DFT results

Task: estimate the HISS result for the Hf_{V} defect in TaV₂Ge₆ (C222) (1 in 8).
Answer: DOS near EF (about ±0.4 eV) 0.274 states/eV per atom

Q: What does r²SCAN give for La substituting for Sr in SrMg5Bi4 (P-3m1) (1 in 4)?
A: The a is 4.755 angstrom, the lattice parameter c is 15.31 angstrom, the average bond length at the dopant site (6 nearest neighbors) is 3.372 angstrom and the per-atom volume change ΔV/V0 is -0.052 %.

Q: What does GGA-PBEsol give for the CaLaS₂ (110) surface (P4/mmm) (11.5 Å film)?
A: The DOS near EF (about ±0.2 eV) is 0.354 states/eV per atom.

Q: What does LDA give for the Ga_{Pb} defect (8-fold site) in lead(II) zirconate (Pbam) (1 in 8)?
A: The total spin moment ms of the cell is 1 Bohr magnetons and the maximum local spin moment is 0.708 Bohr magnetons.

Task: estimate the RPA@r2SCAN result for Sc2NbB6 (P6/mmm).
Answer: enthalpy of formation -0.93 eV per atom

Q: What does GGA-PBEsol give for the PtGaGe (110) surface (F-43m) (8.4 Å film)?
A: The surface energy σ is 1.14 J/m2.

Task: estimate the HSE06 result for the W₅Ag₂ (100) surface (C2/m) (9.2 Å film).
Answer: DOS near EF (about ±0.2 eV) 0.457 states/eV per atom

Q: What does HSE06 give for the (010) surface of Cu2SnTe3 (Imm2) (6.4 Å film)?
A: The calculated smallest direct gap is 0.715 eV.

Q: What does HSE06 give for the (100) surface of Sc2Co2Zn (Immm) (7.9 Å film)?
A: The calculated band gap is 0.00 eV.

Q: What does HSE12s give for the RbKSc₂As₂O (100) surface (I4mm) (10.8 Å film) (remark: doubtful: it includes the strain energy of another functional's geometry)?
A: The surface energy σ is 0.97 J/m2.

Task: estimate the GGA-PBEsol result for the Ge_{P} defect (site 1 of 3) in In₂Ga₂P₃Sb (P3m1) (1 in 12) (remark: doubtful).
Answer: substitution energy 0.99 eV

Q: What does vdW-DF3-opt1 give for the Nb₅Ge (010) surface (Cmmm) (6.8 Å film)?
A: The calculated band gap is 0.00 eV.

Task: estimate the SOGGA result for the W_{Ni} defect in FePt₂Ni (P4/mmm) (1 in 8).
Answer: DOS near EF (about ±0.4 eV) 0.977 states/eV per atom, degree of spin polarisation around EF -53.99 %, total spin moment ms of the cell 34.61 Bohr magnetons and maximum local spin moment 3.139 Bohr magnetons

Task: estimate the GGA-PBEsol result for the P_{Se} defect (site 2 of 4) in FeSb₂Se₄ (P-1) (1 in 16) (remark: not the ground state; doubtful).
Answer: a 3.861 angstrom, lattice constant b 6.553 angstrom, lattice parameter c 13.16 angstrom, mean separation between the doped site and its nearest neighbour (NN) 2.218 angstrom and per-atom volume change ΔV/V0 -3.640 %

Q: What does LDA give for the Mg_{Al} defect in AlSBr (C2/m) (1 in 12) (remark: doubtful: it includes the strain energy of another functional's geometry)?
A: The substitution energy is 1.33 eV.

Task: estimate the LDA result for the VMo₂C₂ (11-20) surface (R-3m) (8.9 Å film).
Answer: E_vac − EF 4.52 eV

Q: What does r2SCAN+rVV10 give for a neutral Mn-on-Sn antisite (8-fold site) in Mn2Pd7Sn3 (I4/mmm) (24-atom cell, from the pure elements)?
A: The formation energy E_f is 0.48 eV.

Q: What does r²SCAN give for Pt₂CuIn (I4/mmm)?
A: The a is 4.064 angstrom, the lattice parameter c is 7.467 angstrom, the ρ is 15.31 g cm⁻³, the average nearest-neighbour interatomic distance is 2.759 angstrom and the separation of the closest pair of atoms is 2.759 angstrom.

Task: estimate the MS-PBEl result for the (010) surface of InSb2Se (P-1) (13.9 Å film).
Answer: electron affinity (EA) 3.88 eV

Q: What does SevenNet-l3i5 (machine-learned potential) give for Zr₃MoC₂N₂ (Cm)?
A: The bulk modulus B0 is 239 GPa.

Q: What does r²SCAN give for the (001) surface of Ti2Nb3N5 (C2/m) (4.8 Å film)?
A: The E_vac − EF is 3.42 eV.

Task: estimate the r2SCAN+SOC result for the PtZn₃ (100) surface (Pmmn) (4.4 Å film).
Answer: DOS near EF (about ±0.2 eV) 0.375 states/eV per atom

Q: What does r2SCAN+rVV10 give for Ga substituting for Zn (8-fold site) in YNiZn4 (P-6m2) (8.33% Ga)?
A: The DOS near EF (about ±0.4 eV) is 0.467 states/eV per atom.

Task: estimate the SevenNet-l3i5 (machine-learned potential) result for Sc₃GaO (P6₃/mmc).
Answer: mean atomic volume 16.8 Å3/atom